Calculated properties

With binary-encounter-Bethe (BEB) theory on G0W0 levels//ωB97X-D3(BJ), we obtain for gaseous Ti(NEt2)2 (name: bis(diethylamido)titanium) (remark: not checked against measurements) a total electron-impact ionization cross section at 8 eV of 0.545 Å², a total electron-impact ionization cross section at 10 eV of 1.76 Å², a total electron-impact ionization cross section at 12 eV of 3.17 Å², a total electron-impact ionization cross section at 15 eV of 6.82 Å², a total electron-impact ionization cross section at 20 eV of 14.3 Å² and a total electron-impact ionization cross section at 30 eV of 24.9 Å². With binary-encounter-Bethe (BEB) theory on G0W0 levels//ωB97X-D3(BJ), we obtain for gaseous Ru(allyl)2(CO) (name: bis(allyl)(carbonyl)ruthenium) (remark: not checked against measurements) a total electron-impact ionization cross section at 8 eV of 0.0472 Å², a total electron-impact ionization cross section at 10 eV of 0.902 Å², a total electron-impact ionization cross section at 12 eV of 2.37 Å², a total electron-impact ionization cross section at 15 eV of 5.13 Å², a total electron-impact ionization cross section at 20 eV of 10.7 Å² and a total electron-impact ionization cross section at 30 eV of 18.6 Å². With binary-encounter-Bethe (BEB) theory on G0W0 levels//ωB97X-D3(BJ), we obtain for gaseous TiCpMe2 (name: (cyclopentadienyl)dimethyltitanium) (remark: not checked against measurements) a total electron-impact ionization cross section at 8 eV of 0.0556 Å², a total electron-impact ionization cross section at 10 eV of 0.657 Å², a total electron-impact ionization cross section at 12 eV of 1.98 Å², a total electron-impact ionization cross section at 15 eV of 4.65 Å², a total electron-impact ionization cross section at 20 eV of 9.73 Å² and a total electron-impact ionization cross section at 30 eV of 16.9 Å². With binary-encounter-Bethe (BEB) theory on G0W0 levels//ωB97X-D3(BJ), we obtain for gaseous Ru(acac)2(CO) (name: bis(acetylacetonato)(carbonyl)ruthenium) (remark: not checked against measurements) a total electron-impact ionization cross section at 8 eV of 0.0821 Å², a total electron-impact ionization cross section at 10 eV of 1.12 Å², a total electron-impact ionization cross section at 12 eV of 2.87 Å², a total electron-impact ionization cross section at 15 eV of 6.45 Å², a total electron-impact ionization cross section at 20 eV of 15.1 Å² and a total electron-impact ionization cross section at 30 eV of 27.9 Å². Calculations on gaseous Ru(PhEt)(cod) (name: (1,5-cyclooctadiene)(ethylbenzene)ruthenium) with binary-encounter-Bethe (BEB) theory on G0W0 levels//ωB97X-D3(BJ) (remark: not checked against measurements) yield a total electron-impact ionization cross section at 8 eV of 0.743 Å², a total electron-impact ionization cross section at 10 eV of 2.85 Å², a total electron-impact ionization cross section at 12 eV of 5.70 Å², a total electron-impact ionization cross section at 15 eV of 11.9 Å², a total electron-impact ionization cross section at 20 eV of 23.0 Å² and a total electron-impact ionization cross section at 30 eV of 38.5 Å². Calculations on gaseous PH(NMe2) (name: (dimethylamido)hydridophosphorus) with binary-encounter-Bethe (BEB) theory on G0W0 levels//ωB97X-D3(BJ) (remark: not checked against measurements) yield a total electron-impact ionization cross section at 8 eV of 0.172 Å², a total electron-impact ionization cross section at 10 eV of 0.538 Å², a total electron-impact ionization cross section at 12 eV of 1.27 Å², a total electron-impact ionization cross section at 15 eV of 2.60 Å², a total electron-impact ionization cross section at 20 eV of 5.37 Å² and a total electron-impact ionization cross section at 30 eV of 9.33 Å². With binary-encounter-Bethe (BEB) theory on G0W0 levels//ωB97X-D3(BJ), we obtain for gaseous Ru(CO)3(py) (name: tricarbonyl(pyridine)ruthenium) (remark: not checked against measurements) a total electron-impact ionization cross section at 8 eV of 0.281 Å², a total electron-impact ionization cross section at 10 eV of 1.47 Å², a total electron-impact ionization cross section at 12 eV of 2.87 Å², a total electron-impact ionization cross section at 15 eV of 5.34 Å², a total electron-impact ionization cross section at 20 eV of 11.1 Å² and a total electron-impact ionization cross section at 30 eV of 19.9 Å². With binary-encounter-Bethe (BEB) theory on G0W0 levels//ωB97X-D3(BJ), we obtain for gaseous WI3 (name: tungsten triiodide) (remark: not checked against measurements) a total electron-impact ionization cross section at 8 eV of 0.0107 Å², a total electron-impact ionization cross section at 10 eV of 0.576 Å², a total electron-impact ionization cross section at 12 eV of 2.86 Å², a total electron-impact ionization cross section at 15 eV of 7.48 Å², a total electron-impact ionization cross section at 20 eV of 13.1 Å² and a total electron-impact ionization cross section at 30 eV of 19.4 Å².